crystal	symmetry	theory	remark	result
KYF4	Cmcm	r2SCAN	-	bulk modulus B0 37 GPa
Cu2Mn3F10	P-1	r2SCAN+U	the magnetic order is undecided	largest local moment 4.25 μB; net magnetization 0.00 T; min(E_non-FM) − EFM -27.8 meV per magnetic atom